First-principles data

According to DD-PBE0 on HSE06 geometries, Ge on Si's site next to vanadium (V, which isn't a vacancy) on Si's site in 4H-SiC in P63mc (4H polytype, charge 0, spin 1/2, on the hexagonal site of Si and the quasi-cubic site of Si, about Cs symmetry, nucleus: Si with 4 C at 1.86 to 1.90 Å, 3.15 Å from the atom with the most spin, mean of 2 alike) (remark: the isotropic part lacks core polarization) has a ²⁹Si Fermi contact term of -27.5 MHz and a ²⁹Si anisotropic hyperfine parameter b (with A∥ = a + 2b) of -1.72 MHz. At the DD-PBE0 on HSE06 geometries level, Au at a substitutional site next to vanadium at an interstitial site in Si-I (charge -1, spin 3/2, about C3v symmetry, nucleus: Si with 4 Si at 2.32 to 2.43 Å and 1 V at 2.49 Å, 2.49 Å from the atom with the most spin, mean of 3 alike) (remark: sensitive to the k-mesh; the isotropic part lacks core polarization) shows a ²⁹Si Fermi contact term of 13.7 MHz and a ²⁹Si anisotropic hyperfine parameter b (with A∥ = a + 2b) of 0.80 MHz. At the HSE06 level, Mn on the Si site (MnSi) in zinc-blende Si<sub>0.5</sub>Ge<sub>0.5</sub> (an ordered alloy, charge -2, spin 5/2, about Td symmetry, nucleus: Si with 4 Ge at 2.39 to 2.40 Å, 7.88 Å from the atom with the most spin, mean of 12 alike) (remark: the isotropic part lacks core polarization) shows a ²⁹Si Fermi contact term of -0.52 MHz and a ²⁹Si anisotropic hyperfine parameter b (with A∥ = a + 2b) of -0.10 MHz. According to HSE06, the Hf–Si complex (HfAl–SiAl) in α-Al<sub>2</sub>O<sub>3</sub> (charge +1, spin 1/2, about C3 symmetry, nucleus: Si with 3 O at 1.68 Å, part of the defect and with the most spin) (remark: this charge is never the stable one; the isotropic part lacks core polarization) has a ²⁹Si Fermi contact term of -1336 MHz and a ²⁹Si anisotropic hyperfine parameter b (with A∥ = a + 2b) of -48.6 MHz. At the PBEsol on HSE06 geometries level, the C–Si complex (CN–SiN) in β-Si<sub>3</sub>N<sub>4</sub> in P6<sub>3</sub>/m (charge -1, spin 1/2, on the N site with 3 Si at a mean 1.73 Å and the N site with 3 Si at a mean 1.73 Å, about C1 symmetry, nucleus: Si with 3 N at 1.73 to 1.76 Å and 1 Si at 2.11 Å, with the most spin) (remark: this charge is never the stable one; the isotropic part lacks core polarization) shows a ²⁹Si Fermi contact term of -117 MHz and a ²⁹Si anisotropic hyperfine parameter b (with A∥ = a + 2b) of -10.3 MHz. At the DD-PBE0 on HSE06 geometries level, the F–F complex (FO–FO) in sinoite (Si<sub>2</sub>N<sub>2</sub>O) (charge -1, spin 1/2, about Cs symmetry, nucleus: Si with 3 N at 1.77 to 1.80 Å and 2 F at 1.89 to 1.91 Å, with the most spin, mean of 2 alike) (remark: this charge is never the stable one; the isotropic part lacks core polarization) shows a ²⁹Si Fermi contact term of -290 MHz and a ²⁹Si anisotropic hyperfine parameter b (with A∥ = a + 2b) of -24.6 MHz. At the PBEsol on HSE06 geometries level, F on O's site next to a vacancy of Si in ZrSiO4 in I41/amd (charge 0, spin 1/2, about Cs symmetry, nucleus: Si with 4 O at 1.62 to 1.64 Å, 3.38 Å from the atom with the most spin) (remark: the isotropic part lacks core polarization) shows a ²⁹Si Fermi contact term of 0.38 MHz and a ²⁹Si anisotropic hyperfine parameter b (with A∥ = a + 2b) of -0.35 MHz. At the DD-PBE0 on HSE06 geometries level, Ir on the Si site (IrSi) in alpha-quartz SiO<sub>2</sub> in P3<sub>2</sub>21 (charge -1, spin 1, about C2 symmetry, nucleus: Si with 4 O at 1.60 to 1.63 Å, 3.03 Å from the atom with the most spin, mean of 2 alike) (remark: the isotropic part lacks core polarization) shows a ²⁹Si Fermi contact term of 0.60 MHz and a ²⁹Si anisotropic hyperfine parameter b (with A∥ = a + 2b) of -0.81 MHz.